Calculated properties

crystal & symmetry & theory & m$_e$* [m_0] \\
\hline
orthorhombic VF$_5$ (vanadium pentafluoride) & No. 19 & r2SCAN+rVV10 & 16.00 \\
Ba3ScIrO6 & R-3c & r²SCAN & 1.60 \\
orthorhombic sodium silver arsenide (Na$_2$AgAs) & No. 63 & r²SCAN & 0.30 \\
perovskite YGaO3 & Pnma & r²SCAN & 0.48 \\
KPb2CuF8 & P-1 & r²SCAN & 6.40 \\
orthorhombic rubidium copper chloride (Rb$_2$CuCl$_3$) & No. 62 & r2SCAN+rVV10 & 0.43 \\
cubic rubidium calcium neptunium oxide (Rb$_4$CaNp$_3$O$_{12}$) & No. 229 & r²SCAN & 2.90 \\
RaPd2S4 & P21/m & r²SCAN & 0.97 \\